DFT results

Within transition-state theory on ωB97M-V//r2SCAN+rVV10, the reaction Hf(NMe2)4 → HfC8H24N4(H)* (in which the surface's O-H bond parts, with what it took from the surface in brackets; Hf(NMe2)4 = tetrakis(dimethylamido)hafnium) at a full inhibitor layer of imidazole (bound by imidazole + OH* → C3H3N2* + H2O; 3.3 per nm²), less one molecule per cell, on amorphous HfO₂ with 6.7 OH/nm² (1.19 nm² cell, gas at 10 Pa) (remark: not checked against measurements; from a constrained structure, not a true saddle; one patch of a glass that a learned potential made; the product can fall back, so it assumes a further step that takes 1 s; with estimated vibrations) is found to have a lg(r_net / s⁻¹) per site, competing pathways excluded, T = 150 °C of 3.0, a lg(r_net / s⁻¹) per site, competing pathways excluded, T = 250 °C of -1.0 and a lg(r_net / s⁻¹) per site, competing pathways excluded, T = 350 °C of -4.1.
Within HSE06-D3(BJ)//r2SCAN+rVV10, the reaction Ru(dmbd)(CO)2* + H2 → Ru(dmbd)(CO)(H2)* + CO on wurtzite CoO(0001) with 5.7 bridging OH per nm² (a model of cobalt's native oxide), carrying the product of Ru(dmbd)(CO)3 → Ru(dmbd)(CO)2* + CO (1.40 nm² cell) (remark: not checked against measurements; a higher saddle may lie on the way; a lower path may exist; other bonds change too; the ligand could probably leave far faster unaided) is found to have an activation barrier from the adsorbed state of 1.92 eV and an apparent barrier (transition state vs. separated reactants) of 1.79 eV.
Within optB88-vdW//r2SCAN+rVV10, the reaction MoCl5 → MoCl4* + Cl* at a full inhibitor layer of phenol (bound by phenol → C6H5O* + ½ H2; 2.7 per nm²), less one molecule per cell, on clean W(110) surface (1.48 nm² cell) (remark: not checked against measurements) is found to have an apparent barrier (transition state vs. separated reactants) of -3.94 eV, an activation barrier from the adsorbed state of 0.11 eV, a ΔE‡ shift of the TS level by the inhibitor (inhibited − uninhibited, best site on each) of 2.06 eV and an E(adsorbed products) − E(separated reactants) of -4.68 eV.
Within transition-state theory on optB88-vdW//r2SCAN+rVV10, MoO2Cl2 adsorbed on a full inhibitor layer of (dimethylamino)dimethyl(3,3,3-trifluoropropyl)silane (bound by SiMe2(C2H4CF3)(NMe2) + H* → SiC5H10F3* + C2H7N; 1.8 per nm²) on amorphous Al2O3 with 7.2 OH per nm² (1.11 nm² cell, gas at 10 Pa) (remark: not checked against measurements; one patch of a glass that a learned potential made; the slab has a lower form; with estimated vibrations) is found to have a log10 of the equilibrium fractional coverage by the intact molecule at 400 °C, ignoring reactions of -9.2.